Computed values

Rh5Ni (P-6m2); TPSS; mean atomic volume: 13 Å3/atom